SevenNet-0 (machine-learned potential) run on fluorite-type PtSn2 in Fm-3m, No. 225, Fe_Sn, 1/16 substitution finished: ΔE_sub = 1.4 eV
DFT (r2SCAN) run on orthorhombic Ga3AlNP3 in Pmm2, No. 25, Si_Ga (site 3 of 3), 1/12 substitution finished: ΔE_sub = 1.2 eV
PET-OMat-S (machine-learned potential) run on altaite (PbTe), Mg_Pb, 1/16 substitution finished: ΔE_sub = -0.6 eV
DFT (PBEsol) run on rhombohedral KZn2BO3Br2 in R32, No. 155, Sb_Zn, 1/14 substitution finished: ΔE_sub = 3.4 eV